Within r²SCAN, monoclinic O9 P2 Ti2 in C2/m, No. 12 is found to have an E<sub>form</sub> of -2.85 eV/atom.